GGA-PBE run on NaCrTe3 (Cmcm) finished: largest atomic moment = 2.72 μB, magnetisation = 0.00 T, size of the spin polarisation at Fermi level = 0.0 %, lead of parallel spins over the best other order = -38.7 meV per magnetic atom
r²SCAN run on MoPt2Zn (P4/mmm), spin polarisation off finished: bulk modulus = 237 GPa
HSE run on Sc4N2S3 (C2/m) finished: computed least direct gap = 2.41 eV
r²SCAN run on HgZn2F6 (Pmn21) finished: energy of formation = -2.2 eV/atom
r²SCAN run on Gd3CuAl5 (P-62m) (remark: the magnetic order is undecided) finished: largest atomic moment = 7.14 μB, magnetisation = 0.00 T, size of the spin polarisation at Fermi level = 0.0 %, lead of parallel spins over the best other order = -22 meV per magnetic atom
r²SCAN run on Mg3Ag8Ga5 (I4/mmm), no spin finished: density = 7.82 g/cm³, cohesive energy = 2.69 eV/atom, states at Fermi level = 0.23 per eV per atom
r2SCANh run on ordered Sr2.5Ca0.5GeH2 (Amm2) finished: computed least direct gap = 1.03 eV, density = 3.53 g/cm³, energy above competing phases = 59 meV/atom
r²SCAN run on Li11Ni2N5 (P1) finished: density = 2.09 g/cm³, energy above competing phases = 13 meV/atom, cohesive energy = 3.24 eV/atom
DD-r2SCANH with spin-orbit coupling run on NaLi3TeO5 (P-1) finished: excess of the least direct gap over the band gap by DD-r2SCANH = 0.15 eV
GGA-PBE run on TiTa2S6 (P-31m) finished: energy of formation = -1.1 eV/atom
GGA-PBE run on CoPt (P63/mmc) finished: energy of formation = 0.0 eV/atom; vs observed: CoPt (P4/mmm): formation enthalpy -26.8 kJ/mol, or -0.139 eV/atom (ordered)
r2SCAN+rVV10 run on CrSeBr (Pmmn) finished: density = 4.94 g/cm³, energy above competing phases = 9 meV/atom, cohesive energy = 3.59 eV/atom